Computed values

Formula & Space group & System & Theory & Remark & Local magnetic moment on the La atom in charge state +2, within its PAW sphere [μB] \\
\hline
alpha-N₄Si₃ & P31c & La dopant on a Si site, 6c Wyckoff site, 4 N neighbors, mean distance 1.74 Å & r²SCAN & the spin is unsure; this charge state isn't settled & 0.01 \\